Formula; Symmetry; System; Theory; Remark; Result
MoFeRh14; P4/mmm, no. 123; substitutional Pd on the Rh site (Pd_Rh) (site 2 of 5), 1 out of 28; GGA-PBEsol; -; "density of states within about 0.4 eV of the Fermi energy 1.174 states/eV per atom; spin polarization around the Fermi energy 3.15 %; net spin magnetisation per cell 6.254 μ_B; largest atomic spin magnetic moment 2.907 μ_B"
Ba3Sb2P; P-62m, no. 189; -; MVS; -; "calculated largest eigenvalue gap in the neighborhood of the Fermi level 0.841 eV; calculated electronic gap between occupied and empty levels 0.841 eV"
L12 AuCu3; Pm-3m, no. 221; -; WC; -; density of states within about 0.4 eV of the Fermi energy 0.285 states/eV per atom
Ga4Al4As7Sb; Cm, no. 8; neutral Al vacancy (V_Al) (site 1 of 4), 32 atoms per supercell; HSE06; -; "calculated largest eigenvalue gap in the neighborhood of the Fermi level 1.202 eV; calculated electronic gap between occupied and empty levels 0.000 eV"
Mn3Fe2Co2; R3m; (11-20) surface, 4.8 Å film; HSE06; doubtful; electron work function 3.91 eV
InGa3AlP5; Cm, no. 8; -; GGA-PBEsol; doubtful; average electron effective mass 0.37 m_e
HfNbSn; I4/mmm; (100) surface, 8.0 Å film; r²SCAN-L; -; electron work function 4.27 eV
Rb2LiRhBr6 (10-10) surface; P-3m1, no. 164; 18.9 Å thin film; HSE12s+SOC; -; calculated energy band gap 3.24 eV
PtS; P42/m; B substituting for Pt (site 1 of 3), 1 in 16; GGA-PBEsol; doubtful: the moment doesn't fit the electron count, so bands are partly filled on this k-mesh; "net spin magnetisation per cell 0.851 μ_B; largest atomic spin magnetic moment 0.270 μ_B"
Hf2CoNi6; C2/m; -; GGA-PBEsol; -; net spin moment 0.05 Bohr magnetons per atom
CoPt4Ni; P4/mmm, no. 123; -; PBEsol+DMFT; -; "maximum long-time d-shell magnetic moment in the paramagnetic phase 1.314 μ_B; highest instantaneous on-site magnetic moment of the d electrons 1.795 μ_B; QP mass enhancement 2.078"
Sr2AuAg3Al4; C222, no. 21; substitutional In on the Al site (In_Al) (site 2 of 3), 1 out of 12; r²SCAN+SOC; -; energy of substitution -0.16 eV
ZrTiTa2Si8; C2; -; GGA-PBEsol; -; density of states within about 0.4 eV of the Fermi energy 0.418 states/eV per atom
Au3Ag4Sn2 (001) surface; C2/m, no. 12; 16.7 Å thin film; GGA-PBEsol; -; electron work function 4.70 eV
ScTi2Ga4; I4/mmm; -; LDA; -; density of states within about 0.4 eV of the Fermi energy 0.823 states/eV per atom
TaCo4Al3 (100) surface; I4/mmm, no. 139; 8.2 Å thin film; HSE12; -; calculated energy band gap 0.00 eV
Nb2Mn3Al; P63/mmc, no. 194; substitutional Zr on the Nb site (Zr_Nb), 1 out of 12; r²SCAN; doubtful; "density of states within about 0.4 eV of the Fermi energy 0.869 states/eV per atom; spin polarization around the Fermi energy 2.03 %; net spin magnetisation per cell 23.9 μ_B; largest atomic spin magnetic moment 3.238 μ_B"
CuBC4N4; P-43m, no. 215; substitutional F on the B site (F_B), 1 out of 4; HSE12s; doubtful: the cell isn't fully relaxed; "calculated largest eigenvalue gap in the neighborhood of the Fermi level 3.005 eV; calculated electronic gap between occupied and empty levels 3.005 eV"
Mg2Y6C; C2/m, no. 12; -; PET-OMat-S (machine-learned potential); -; cell volume per atom 27.4 A^3/atom
Cd4SSe3; Amm2, no. 38; neutral S-on-Se antisite defect (S_Se) (site 1 of 2), 32 atoms per supercell; r²SCANh; -; "calculated largest eigenvalue gap in the neighborhood of the Fermi level 1.630 eV; calculated electronic gap between occupied and empty levels 1.630 eV"
Hf2Zr2S7Se; Cm, no. 8; -; r²SCAN+D3(BJ); doubtful; average electron effective mass 0.63 m_e
Ta8Pt; I4/mmm, no. 139; -; EAM (force field); without LO-TO splitting; highest-frequency Γ mode without LO–TO splitting 152 1/cm
TaZn3 (0001) surface; P63/mmc, no. 194; 11.1 Å thin film; r²SCAN; -; electron work function 4.26 eV
Ti3Fe3As2P; P-6, no. 174; -; r²SCAN; -; calculated energy band gap 0.00 eV